Al on In's site with added H near the interface of amorphous HfO2 on amorphous In3GaZn2O8 (1.5 Å into the amorphous In3GaZn2O8 from interface 1) was studied in TASK (remark: one site in one model; one charge is only metastable; the glass itself may hold the carrier; the passivant doesn't stay bonded at the defect; includes a wider rearrangement of the stack; its depth differs with its charge; the same calculation in HSE06 missed its lab check), where its E_t − E_v (+3/+1), a-In₃GaZn₂O₈ equals -0.80 eV.

Within TASK, O vacancy in the vicinity of the a-In₃GaZn₂O₈/a-Al₂O₃ interface (site in the amorphous Al₂O₃ film, 4.2 Å off interface 2, CN = 3 (Al)) (remark: one site in one model; one charge is only metastable; not converged with the cell's size; an unsure charge correction; a lower structure may be missing; the same calculation in HSE06 missed its lab check) is found to have an E_t − E_v (+2/+1), a-In₃GaZn₂O₈ of 3.45 eV and an E_t − E_v (+2/0), a-In₃GaZn₂O₈ of 3.15 eV.